crystal; space group; functional; magnetic moment [μB/atom]
Sc3AgAl; Cmcm; r2SCAN meta-GGA; 0.31
KLiCeI5; C2/c; r2SCAN+U; 0.00